DFT results

MS0 gives CsRbPtC2 [P3m1] a ΔHf of -0.1 eV atom⁻¹.
HSE06 gives InAu2Sb [P4/mmm] (remark: doubtful: it includes the strain energy of another functional's geometry) a ΔHf of -0.1 eV atom⁻¹.
optPBE-vdW predicts that Cs4Pd2Te3Se [C2/m] (Cm order with 0% unlike pairs) (remark: doubtful: it includes the strain energy of another functional's geometry) has a ΔHf of -0.9 eV atom⁻¹.
RPA@r2SCAN gives strontium thioaluminate [I422] a ΔHf of -1.8 eV atom⁻¹.
MACE-MPA-0 (machine-learned potential) gives MnRhCu6 [Fmmm] a ΔHf of 0.0 eV atom⁻¹.
HSE06 gives CuCo3Al2 [P4/mmm] (remark: doubtful: it includes the strain energy of another functional's geometry) a ΔHf of -0.2 eV atom⁻¹.
SCAN+rVV10 predicts that Sn2HgS3 [I4/mmm] has a ΔHf of -0.3 eV atom⁻¹.
TM predicts that MgCd2HgTe4 [P3m1] has a ΔHf of -0.4 eV atom⁻¹.
rev-vdW-DF2 gives HfZrSeS5 [Pm] a ΔHf of -1.4 eV atom⁻¹.
PBEsol predicts that Cu2MnGeSe4 [Pmn21] has a ΔHf of -0.2 eV atom⁻¹.
r2SCAN gives U3Si [I4/mcm] a ΔHf of -0.3 eV atom⁻¹. Measurements on it find a formation enthalpy of -22 kcal/mol, or -0.239 eV/atom (298 K).
PET-MAD-S 1.6 (machine-learned potential) predicts that SrGeBr6 [Fm-3m] has a ΔHf of -1.1 eV atom⁻¹.
HSE06 predicts that W2TiMoS8 [Pmm2] (remark: doubtful: it includes the strain energy of another functional's geometry) has a ΔHf of -0.9 eV atom⁻¹.
WC gives NiPt3 [P4/mmm] (remark: not the ground state) a ΔHf of 0.0 eV atom⁻¹.
PET-OMat-S (machine-learned potential) gives Ir5Pt3Ni2 [Cm] (Cm order with 50% unlike pairs) a ΔHf of 0.1 eV atom⁻¹.
HSE06 predicts that MgCdH4F8 [F222] has a ΔHf of -2.2 eV atom⁻¹.
PBEsol predicts that Ni3Co4Ga [P4/mmm] has a ΔHf of -0.1 eV atom⁻¹.
PBEsol predicts that W4VB6 [Cmmm] has a ΔHf of -0.5 eV atom⁻¹.
r2SCAN gives La2Sn2O5Se2 [I4/mmm] a ΔHf of -2.3 eV atom⁻¹.
rSCAN predicts that Hf3ScP2 [P-4m2] (remark: doubtful: it includes the strain energy of another functional's geometry) has a ΔHf of -1.0 eV atom⁻¹.
BEEF-vdW predicts that Co4ZnGa3 [P4/mmm] has a ΔHf of -0.2 eV atom⁻¹.
vdW-DF-cx predicts that GeBiS [C2/m] (remark: doubtful: it includes the strain energy of another functional's geometry) has a ΔHf of -0.2 eV atom⁻¹.
r2SCAN+rVV10 gives MoIrNi [P21/m] a ΔHf of -0.2 eV atom⁻¹.
PBEsol predicts that ZrTa2Fe3 [P4/mmm] (spins ferromagnetic) has a ΔHf of -0.2 eV atom⁻¹.
PBEsol predicts that BaYAgSe3 [Cmcm] has a ΔHf of -1.6 eV atom⁻¹.
vdW-DF-C09 gives Ca2ZnIn2 [C2/m] (remark: doubtful: it includes the strain energy of another functional's geometry) a ΔHf of -0.4 eV atom⁻¹.
rev-vdW-DF2 predicts that HfZrSe2Te2 [P-3m1] has a ΔHf of -1.1 eV atom⁻¹.
SevenNet-l3i5 (machine-learned potential) gives half-Heusler TiNiGe a ΔHf of -0.7 eV atom⁻¹.
r2SCAN+rVV10 predicts that Zr4SiN5 [R-3m] (remark: doubtful: it includes the strain energy of another functional's geometry) has a ΔHf of -1.5 eV atom⁻¹.
BLYP predicts that CdZn7Se8 [P3m1] has a ΔHf of -0.8 eV atom⁻¹.
mBEEF gives Si2H4O2SSe [Pc] (remark: doubtful: it includes the strain energy of another functional's geometry) a ΔHf of -0.5 eV atom⁻¹.
rev-vdW-DF2 predicts that HfSSe [P6_3mc] has a ΔHf of -1.3 eV atom⁻¹.